DFT results

We ran PBEsol on rescaled r2SCAN geometries on a free-standing 0.73 nm thick (001) film of HfSi2 in Cmcm (4 atomic layers, 300 K, current along [1-10]) (remark: not checked against measurements) and found that its width-normalized ballistic conductance at ΔE_F = -0.2 eV is 4.64 G₀/nm, its width-normalized ballistic conductance at ΔE_F = -0.1 eV is 4.95 G₀/nm, its width-normalized ballistic conductance at ΔE_F = +0.1 eV is 4.38 G₀/nm and its width-normalized ballistic conductance at ΔE_F = +0.2 eV is 4.02 G₀/nm.

We ran r2SCAN meta-GGA on a Ga atom (bonded to 4 O; 2.58 Å from the defect) at an O vacancy (charge 0; the missing O was bonded to 3 Ga; nearest metals Ga at 1.2 Å, Ga at 1.7 Å, Ga at 2.6 Å, Ga at 3.1 Å and Ga at 3.1 Å) in amorphous GaZnO_x (Ga/Zn = 5/1) (remark: not checked against measurements; a learned potential made the glass; includes a lasting rearrangement of the glass; with the core hole its sign may differ) and found that its ΔE_B(Ga 1s, initial state) with respect to the pristine-film Ga average is -0.07 eV and its defect-induced initial-state shift in the Ga 1s binding energy of the same atom is -0.21 eV.

When CH₂CHCHCH₂ on Ir(100) (1.19 nm² cell) is calculated with optB88-vdW//rev-vdW-DF2 (remark: a forced packing, past saturation), the average chemisorption or physisorption energy per adsorbate at 4.2 per nm², negative if bound is -1.87 eV.

When a C atom (bonded to O and 2 C) of intact adsorbed hexafluoroacetylacetone (enol) on bare MgO(100) (coverage 0.71 per nm²) is calculated with HSE06 ΔSCF on r2SCAN+rVV10 geometries (remark: not checked against measurements; at best metastable, as a reacted form is lower; a bond of the surface opens; less sure, as electrons probably drifted into a level that the hole pulls down), the C 1s binding energy shift relative to C bonded to O and 2 C in gas-phase Hhfac (heavy-atom neighbors at 1.31, 1.36 and 1.52 Å) is -3.02 eV.

When a Ga atom (bonded to 4 O; 2.44 Å from the defect) at interstitial H (charge +1; as a hydroxyl; nearest metals Ga at 2.4 Å, Ga at 2.5 Å, Ga at 2.6 Å, In at 2.8 Å and Zn at 2.8 Å) in amorphous 2:3:1 indium-gallium-zinc oxide is calculated with r2SCAN meta-GGA (remark: not checked against measurements; a learned potential made the glass; without the cell's charged background, about 0.2 eV higher per unit of positive charge; with the core hole its sign may differ), the ΔE_B(Ga 1s, initial state) with respect to the pristine-film Ga average is 0.10 eV and the defect-induced initial-state shift in the Ga 1s binding energy of the same atom is 0.30 eV.

When an O atom (bonded to 2 Si at 1.61 to 1.67 Å with an angle of 131°; 3.1 Å from the defect's centre; 1.5 Å into the amorphous SiO2 from the interface) at a Si dangling bond (backed by two Si and one Ge, a centre of the Pb family) (charge -1; 0.7 Å into the Si0.75Ge0.25 from the interface) in a stack of SiO₂/Si₀.₇₅Ge₀.₂₅(001) stack with the Si₀.₇₅Ge₀.₂₅ coherently strained to silicon is calculated with PBEsol ΔSCF on HSE06 geometries (remark: atoms' shifts narrowly missed their lab check; one small model of the interface; the alloy is an ordered stand-in), the ΔE_B(O 1s) relative to the same atom in the defect-free system is -0.58 eV, the O 1s core-level shift in the initial-state approximation, with respect to the same atom in the absence of the defect is -0.54 eV and the final-state (screening) contribution to the O 1s binding energy shift relative to the same atom in the defect-free structure is -0.04 eV.

When SiH₄* + Br* → SiH₃* + HBr* on Mo/Si-terminated tetragonal MoSi₂(110) is calculated with rev-vdW-DF2 (remark: this method missed its lab check; the top lies below the separated reactants or products), the barrier height from the separately adsorbed reactants is 1.23 eV.

When the point defect Li(Sb) in monoclinic BiSbTe₃ in P2/m (an ordered alloy, with the pure elements as reservoirs) is calculated with r2SCAN+rVV10 with HSE06 band edges (remark: an unsure finite-size correction; not checked against measurements), the defect formation energy E^f for a mid-gap Fermi level is -1.40 eV and the q minimizing the formation energy E_f(q) at E_F = E_g/2 above the VBM is -2 e.

When the reaction In-O + HCl → In-Cl + H-O of one molecule with one In-O bond in a-InGaZnO₄ (at one 2.15 Å bond picked as typical, with the attacked In bonded to 5 O, and the leaving O to 1 Ga, 1 Zn and 2 In at angles of 105°, 106° and 120° to the bond) is calculated with rev-vdW-DF2 on r2SCAN+rVV10 geometries (remark: the same calculation in r2SCAN+rVV10 missed its lab check on reaction energies; a learned potential made the glass; other bonds change too; the search is unsure in glasses with a metal; the molecule falls apart with no barrier), the energy change on reaction, starting from the free gas and the gas-free glass (negative when favoured) is 1.19 eV.

When the point defect Nb(Al) in monoclinic Al₇ScN₈ in Cm (an ordered alloy, on the 2a site with 4 N neighbours at a mean 1.91 Å, with the pure elements as reservoirs) is calculated with rev-vdW-DF2 with HSE06 band edges (remark: not checked against measurements), the defect formation energy E^f for a mid-gap Fermi level is 2.60 eV and the q minimizing the formation energy E_f(q) at E_F = E_g/2 above the VBM is 2 e.

We ran DD-PBE0 on HSE06 geometries on B on Ga's site next to Ga on As's site in zinc-blende GaAs in F-43m (charge +1, spin 1/2, about Cs symmetry, nucleus: Ga with 4 As at 2.45 to 2.48 Å, 6.08 Å from the atom with the most spin, mean of 2 alike) (remark: probably depends on the cell's size; the isotropic part lacks core polarization) and found that its isotropic hyperfine parameter a(⁶⁹Ga) is 17.6 MHz and its axial hyperfine coupling constant b of ⁶⁹Ga (with A∥ = a + 2b) is 4.65 MHz.

When zinc atoms randomly occupying rhodium lattice sites in cubic rhodium metal in Fm3̄m (5.8 per 100 lattice sites, atoms at rest, averaged over directions) is calculated with PBEsol + Kubo-Greenwood, the ρ_0 is 18.5 uOhm cm and the ρ_res/c (c = defect concentration) is 3.2 μΩ cm per % of sites.

When the point defect Taᵢ in cubic scandia is calculated with HSE06 hybrid DFT (remark: a lower state may be missing; spin-orbit coupling matters here, and is left out; less sure for a partly filled d or f shell; a charge may not be stable; the host's gap may be too narrow; this method missed its lab check), the trap level E_t − E_v (4+/3+) is 3.33 eV, the trap depth E_c − E_t (4+/3+) is 2.39 eV, the trap level E_t − E_v (3+/2+) is 3.52 eV and the trap depth E_c − E_t (3+/2+) is 2.19 eV.

We ran HSE06 hybrid DFT on a •N≡Si2Ga dangling bond with the N replaced by S, near the interface of Si₃N₄ on polar-face GaN (1.4 Å into the amorphous Si3N4 from interface 1, the Ga face, (0001), of GaN against Si3N4) (remark: one site in one model; shallow levels aren't counted) and found that its lowest-energy charge state over the entire GaN bandgap is 0.00 e.

When the reaction RhCl3* → RhCl2* + Cl* on Si-terminated MnP-type RhSi(011) (axes b < a < c) precovered with 7.6 Cl per nm² (1.58 nm² cell) is calculated with r2SCAN+rVV10//rev-vdW-DF2 (remark: the same calculation in rev-vdW-DF2 missed its lab check on clean surfaces' barriers; the layer rearranges into a higher form than its reference, and a lower one may exist; any barrier to entering the layer is left out), the transition-state energy referenced to the vapor-phase reactant is -2.56 eV.

When substitutional magnesium on an ruthenium site in a-Ru₇₀Ta₃₀ (mean over sites) is calculated with r2SCAN meta-GGA (remark: this method missed its lab check; a learned potential made the glass; only 1 site gave a value; sites were chosen for an easy hop of the host's atom), the vacancy-hop activation energy relative to Ru self-diffusion (migration barrier difference minus binding energy) is -0.89 eV.

When a nearest-neighbor Y(Hf)–Zr(Hf) pair in orthorhombic hafnia in Pca2₁ (charge +1, spin 1, about C1 symmetry) is calculated with DD-PBE0 on HSE06 geometries (remark: the electron may be partly the host's own), the spin population summed over all Hf atoms is -0.07 electrons, the spin population summed over all O atoms is 2.07 electrons, the spin population summed over all Y atoms is 0.00 electrons and the spin population summed over all Zr atoms is 0.00 electrons.

We ran r2SCAN+rVV10 on the reaction GeH4(g) → GeH3* + H* (dissociative adsorption; GeH3 goes to the N atom and H to the Al atom) at two bonded surface atoms (bare Al and bare N) on clean AlN(112̄0) slab (1.07 nm² cell) and found that its saddle-point distance R(Ge···N) of the bond formed in the reaction is 2.21 Å, its saddle-point distance R(H···Al) of the bond formed in the reaction is 1.93 Å and its TS bond length of the scissile Ge-H bond is 1.66 Å.

We ran DD-RSH-CAM on interstitial Co in luzonite Ga3AlAs4 in P-43m (an ordered alloy) (remark: a lower state may be missing; this method missed its lab check on levels) and found that its ZPL of the conduction-band-to-defect transition (initial charge state +2) is 1.54 eV, its d_FC (electron capture, initial charge state +2) is 0.45 eV, its peak emission energy E_em for electron capture at charge +2 (if radiative) is 1.09 eV and its FWHM at 300 K of the luminescence from electron capture by a centre of charge +2 is 0.36 eV.

When the cleavage of the Ge–Ge bond in GeH₂(GeH₃)-GeH₃ (Ge cluster model) by F⁻ in aqueous solution (no further explicit waters, etchant at 1 mol/L, direct path with no adduct) is calculated with r2SCAN-D4/SMD//B3LYP-D4 (remark: this method missed its lab check; with so few waters the separated reactants lie too high, so the etchant seems too reactive), the Gibbs free energy of association of the separated reactants into the reactant complex at 25 °C is 14.7 kJ/mol and the free energy of the product complex with respect to the isolated reactants at 25 °C is 49.0 kJ/mol.

We ran r2SCAN meta-GGA on a nearest-neighbor Mg(Si)–P(Si) pair in 4H-silicon carbide in P6₃mc (4H polytype, charge -1, on the Si site with 4 C at 1.88 to 1.89 Å) and found that its Bader atomic charge at a single C site (distance to defect centre: 3.5 Å) is -2.76 e, its mean Bader charge on 5 Si atoms at 4.1 Å from the defect centre is 2.74 e and its Bader atomic charge at a single Si site (distance to defect centre: 4.6 Å) is 2.75 e.

We ran harmonic transition-state theory on rev-vdW-DF2 on the reaction ScCp2Cl* → ScCp2* + Cl* on Al/Sc-terminated Al3Sc(111) precovered with 3.4 CH3CH(CH2)CH3 per nm² (2.03 nm² cell) (remark: this method missed its lab check on clean surfaces' barriers; the barrier may be too high, as the path starts above the reactants' lowest state; may be too fast, as any rise to the separated fragments isn't counted) and found that its log₁₀ of the forward rate constant k_f (s⁻¹) at 200 °C is -5.1, its log₁₀ of the forward rate constant k_f (s⁻¹) at 300 °C is -2.3, its log₁₀ of the forward rate constant k_f (s⁻¹) at 400 °C is -0.3 and its common logarithm of the reaction probability per surface collision from the gas phase at 300 °C, layer blocking not included is -15.7.

We ran r2SCAN meta-GGA on the point defect Au(Zn) in orthorhombic ZnMgO₂ in Pmc2₁ (an ordered alloy) and found that its Bader charge of the Au atom in charge state +2 is 1.19 e, its Bader charge of the Au atom in charge state 0 is 0.64 e and its Bader charge of the Au atom in charge state -1 is 0.20 e.

We ran HISS on Ge on Ga's site with added H near the interface of amorphous HfO2 on amorphous InGaZnO4 (2.9 Å into the amorphous InGaZnO4 from interface 1) (remark: one site in one model; includes a wider rearrangement of the stack; not checked against measurements) and found that its energy released on binding a free H atom, with the defect in charge state +1 both before and after is 2.04 eV and its hydrogen binding energy (positive when bound, relative to the free atom) for E_F at the bottom of the conduction band of amorphous InGaZnO₄ is 2.56 eV.

We ran HSE06 ΔSCF on r2SCAN geometries on an In atom (with a share of the trapped electrons; neighbours O at 2.07, 2.24, 2.24 and 2.61 Å; nearest metal Zn at 2.80 Å; 2.66 Å from the defect) at interstitial H (charge -1; as a hydroxyl; nearest metals Zn at 2.5 Å, In at 2.7 Å, Zn at 2.7 Å, Zn at 2.8 Å and In at 3.1 Å) in amorphous 2:1:3 indium-gallium-zinc oxide (remark: not checked against measurements; a learned potential made the glass; metals trap two of the electrons, and in HSE06 such forms are almost never as stable as charge +1; includes a lasting rearrangement of the glass; without the cell's charged background, about 0.2 eV higher per unit of positive charge) and found that its indium 3d core-level binding energy minus its mean value in the film without defects is -0.06 eV.

We ran BEEF-vdW on rescaled rev-vdW-DF2 geometries on a layer of atomic N on the Si/Ti-terminated TiSi(210) surface (axes b < c < a, 5.1 N atoms/nm²) (remark: the same calculation in rev-vdW-DF2 missed its lab check on pure metals) and found that its reaction energy per N atom for NH₃(g) → N* + 3/2 H₂(g), negative if exothermic is -0.15 eV.

We ran r2SCAN+rVV10 on the NbOI₂-type ZrOI₂ monolayer (relaxed from a polar start) (remark: not checked against measurements; it has no polar well) and found that its VBM at Γ relative to the vacuum level above is -5.955 eV and its CBM energy at the Γ point referenced to the top-surface vacuum level is -4.670 eV.

We ran PBEsol ΔSCF on r2SCAN+rVV10 geometries on a surface Cu atom (bonded to O, and to Cl of the adsorbate; 0.7 Å below the adsorbate-free surface's top heavy atom; Cu-O 1.89 Å, Cu-adsorbate Cl 2.24 Å) beside reacted SiCl4 (split into Cl3Si (on Cu and O) and Cl (on Cu)) on bare Cu₂O(111) surface (coverage 0.81 per nm²) (remark: its lab check passed, but had no case like this; another termination may be more stable; the surface is metastable, as it has a lower form; includes a rearrangement of the slab; other products may be lower; less sure for a transition metal in a compound) and found that its Cu 2p3/2 chemical shift referenced to the substrate's own Cu 2p3/2 line is 0.41 eV.

We ran HSE06 on r2SCAN geometries on a Ga atom (bonded to 4 O; 2.57 Å from the defect) at interstitial H (charge +1; as a hydroxyl; nearest metals Ga at 2.4 Å, Ga at 2.6 Å, In at 2.6 Å, Zn at 2.8 Å and In at 3.3 Å) in amorphous 1:4:1 indium-gallium-zinc oxide (remark: such values missed their lab check; a learned potential made the glass; includes a lasting rearrangement of the glass) and found that its quadrupole interaction constant C_Q of the ⁷¹Ga nucleus is -13.5 MHz.

We ran HSE06 on r2SCAN geometries on an O atom (bonded to 3 In and 1 Zn; 2.90 Å from the defect) at an O vacancy (charge +2; the missing O was bonded to 2 In and 2 Zn; nearest metals Zn at 2.1 Å, In at 2.3 Å, Zn at 2.5 Å, In at 3.0 Å and In at 3.6 Å) in amorphous InZnO_x (In/Zn = 1/1) (remark: such values missed their lab check; a learned potential made the glass; includes a lasting rearrangement of the glass) and found that its C_Q (e²qQ/h) of ¹⁷O is 2.09 MHz.

We ran r2SCAN meta-GGA on complex of one oxygen vacancy and 2 hydrogen atoms near the a-SiO₂/a-InGaZnO₄ interface (6.3 Å into the amorphous InGaZnO4 from interface 2) (remark: one site in one model; shallow levels aren't counted; the passivant doesn't stay bonded at the defect; includes a wider rearrangement of the stack; its depth differs with its charge) and found that its q for E_VBM ≤ E_F ≤ E_CBM in a-InGaZnO₄ is 4 e.

We ran r2SCAN meta-GGA on an O atom (bonded to 4 Zn; 3.91 Å from the defect) at interstitial H (charge -1; as H on metal; nearest metals Ga at 1.5 Å, Zn at 2.8 Å, Zn at 2.9 Å, Ga at 3.1 Å and Ga at 3.2 Å) in amorphous GaZnO_x (Ga/Zn = 1/1) (remark: such values missed their lab check; a learned potential made the glass; usually not the lowest form at this charge) and found that its C_Q (e²qQ/h) of ¹⁷O is 2.28 MHz and its η (EFG) is 0.56.